formula & symmetry & case & functional & remark & result \\
\hline
Pt$_4$S$_2$Se$_3$Te$_3$ & - & substitutional Br on the Te site (BrTe) (site 1 of 3) in a sheet, substituted fraction x = 1/6 & HSE06+D3(BJ) & - & computed HOMO-LUMO gap 0.000 eV \\
monoclinic NaHf$_2$VF$_{11}$ (sodium hafnium vanadium fluoride) & C2/m & substitutional Br on the F site (Br$_{\mathrm{F}}$) (site 1 of 5), substituted fraction x = 1/22 & hybrid DFT (HSE06) & - & computed HOMO-LUMO gap 3.714 eV; net magnetic moment of the simulation cell (spin only) 6 μ_B; highest spin magnetic moment among all atomic sites 2.460 μ_B \\
Hg5Zn2Te7 & F222 & Al substituting for Hg (site 1 of 3), 1 in 10 & DFT (r2SCAN) & - & computed HOMO-LUMO gap 0.000 eV \\
monoclinic AlGa$_6$CN$_6$ & C2 & intermediate defect pair & hybrid DFT (HSE06) & - & computed HOMO-LUMO gap 0.000 eV \\
trigonal Pt$_2$SnSSe$_5$ & P3m1 & neutral vacant Pt site (VPt) (next to 3 S and 3 Se), supercell of 36 atoms & r2SCAN+D3(BJ) & - & computed HOMO-LUMO gap 0.000 eV \\
cubic In$_2$O$_3$ & - & substitutional Co on the In site (CoIn) (site 1 of 2), substituted fraction x = 1/16 & DFT (PBEsol) & - & computed HOMO-LUMO gap 0.000 eV \\
SnGe12Si3 & P3m1 & Al substituting for Si (site 2 of 3), 1 in 9 & DFT (PBEsol) & - & computed HOMO-LUMO gap 0.000 eV \\
trigonal Sn$_4$Ge$_3$Si$_5$ & P3m1 & - & BEEF-vdW & - & computed HOMO-LUMO gap 0.000 eV \\
Hf3Ti3TeS5Se6 & P31m & close pair & DFT (r2SCAN) & - & computed HOMO-LUMO gap 0.000 eV \\
Cs4CdZnPb2 & C2/m & neutral Zn vacancy, 32-atom cell & DFT (PBEsol) & - & computed HOMO-LUMO gap 0.015 eV \\
rhombohedral ordered Si$_{0.5}$Ge$_{0.5}$ & R3 & neutral vacant Ge site (VGe) (site 3 of 4), supercell of 48 atoms & DFT (PBEsol) & - & computed HOMO-LUMO gap 0.000 eV \\
enargite-type Cu$_3$PSe$_4$ & - & - & DFT-LDA & - & computed HOMO-LUMO gap 0.000 eV \\
tetragonal Mg$_3$Cd$_3$Zn$_2$Se$_8$ (magnesium cadmium zinc selenide) & P-4 & substitutional Sb on the Cd site (SbCd) (site 2 of 2), substituted fraction x = 1/6 & hybrid DFT (HSE06) & - & computed HOMO-LUMO gap 0.000 eV \\
cubic Ra$_2$IrNiO$_6$ (radium iridium nickel oxide) & Fm-3m & neutral Ni self-interstitial (Ni$_{\mathrm{i}}$), supercell of 30 atoms & DFT (r2SCAN) & - & computed HOMO-LUMO gap 0.082 eV \\
B-V2O5 & C2/c & Hf substituting for V, 25% Hf & evGW@r2SCAN & - & computed HOMO-LUMO gap 2.204 eV \\
trigonal SnSi$_4$C & P3m1 & substitutional O on the C site (OC), substituted fraction x = 1/4 & DFT-LDA & - & computed HOMO-LUMO gap 0.050 eV \\
Ga2AlAsSb2 & Pm & In substituting for Ga (site 1 of 4), 1 in 8 & DFT (PBEsol) & - & computed HOMO-LUMO gap 0.000 eV \\
chalcopyrite SnCdAs$_2$ & - & substitutional Co on the Cd site (CoCd), substituted fraction x = 1/8 & hybrid DFT (HSE06) & - & computed HOMO-LUMO gap 0.000 eV \\
RbMo3S3 & P63/m & Mn substituting for Mo, 8.33% Mn & DFT (r2SCAN) & doubtful: the moment doesn't fit the electron count, so bands are partly filled on this k-mesh & computed HOMO-LUMO gap 0.000 eV \\
tetragonal SnZr$_2$SiTe$_2$ & P-4m2 & neutral vacant Sn site (VSn), supercell of 24 atoms & hybrid DFT (HSE06) & - & computed HOMO-LUMO gap 0.000 eV \\
monoclinic CrPO$_4$F & C2/c & - & hybrid DFT (HSE06) & - & computed HOMO-LUMO gap 1.306 eV; highest spin magnetic moment among all atomic sites 2.043 μ_B \\
orthorhombic BaAu$_2$SnS$_4$ (barium gold tin sulfide) & I222 & substitutional Cl on the S site (ClS), substituted fraction x = 1/16 & DD-r2SCANH & - & computed HOMO-LUMO gap 1.382 eV; net magnetic moment of the simulation cell (spin only) 1 μ_B; highest spin magnetic moment among all atomic sites 0.201 μ_B \\
monoclinic HfSe$_3$ (hafnium selenide) & P2$_1$/m & substitutional Mg on the Se site (MgSe) (site 3 of 3), substituted fraction x = 1/24 & r2SCAN+rVV10 & doubtful: a missing or small moment may come from starting with too little spin, or none & computed HOMO-LUMO gap 0.000 eV \\
monoclinic SrBi$_2$O$_4$ (strontium bismuth oxide) & C2/m & substitutional Re on the Bi site (ReBi) (site 1 of 2), substituted fraction x = 1/8 & ωB97X & - & computed HOMO-LUMO gap 5.746 eV \\
trigonal Zr$_3$RuZn$_2$ intermetallic & P-3m1 & - & SOGGA11 & - & computed HOMO-LUMO gap 0.000 eV \\
monoclinic Eu$_2$SiS$_4$ & P2$_1$/m & substitutional Lu on the Eu site (LuEu) (site 2 of 2), with 25% lutetium & DFT (PBEsol) & - & computed HOMO-LUMO gap 0.000 eV \\
cubic Li$_4$HF$_3$ & Pm-3m & substitutional O on the F site (OF), substituted fraction x = 1/12 & B3PW91 & doubtful: the k-mesh, or the interpolation on it, may be too coarse & computed HOMO-LUMO gap 0.000 eV \\
2H-SnS$_2$ & - & substitutional Au on the Sn site (AuSn), substituted fraction x = 1/9 & rVV10 & - & computed HOMO-LUMO gap 0.000 eV \\
SrZnBiSb & C2/m & neutral Sb-on-Bi antisite, 32-atom cell & hybrid DFT (HSE06) & - & computed HOMO-LUMO gap 0.000 eV \\
SnGe8Si3 & Pmm2 & neutral Ge vacancy (site 6 of 8), 24-atom cell & hybrid DFT (HSE06) & - & computed HOMO-LUMO gap 0.000 eV \\
Bi3Te2S & P-3m1 & Cr substituting for Bi (next to 3 Bi), 1 in 18 & HSE06+D3(BJ) & doubtful: the moment doesn't fit the electron count, so bands are partly filled on this k-mesh & computed HOMO-LUMO gap 0.000 eV; net magnetic moment of the simulation cell (spin only) 3.497 μ_B; highest spin magnetic moment among all atomic sites 3.925 μ_B \\
trigonal W$_2$MoTe$_6$ (tungsten molybdenum telluride) & P3m1 & neutral vacant Te site (VTe) (site 6 of 6), supercell of 36 atoms & DD-r2SCANH+SOC & doubtful: the k-mesh, or the interpolation on it, may be too coarse & computed HOMO-LUMO gap 0.017 eV \\